Computed values

| crystal | method | result |
|---|---|---|
| Cu Σ5(210) STGB with S_Cu at the loose site | PET-MAD (a learned potential) | segregation energy per defect -1.01 eV; excess volume 1.27 Å |
| (20-21) boundary between ruthenium grains with interstitial carbon impurities in cavities 1 and 3 | PET-MAD (a learned potential) | segregation energy per defect -0.732 eV; boundary energy -0.155 J/m²; excess volume 0.546 Å |
| Ru (10-14) grain boundary (structure 2) with substitutional S at the loose site | r2SCAN | segregation energy per defect -1.33 eV; boundary energy 1.14 J/m²; excess volume 0.803 Å; specific resistance 0.7086 fΩ m² |
| Σ3(112) twin boundary in tungsten with phosphorus occupying interstitial position 1 and sulfur replacing the host atoms at the large-volume site and the small-volume site in a 3-fold supercell | PET-MAD (a learned potential) | segregation energy per defect -1.26 eV; excess volume 1.17 Å |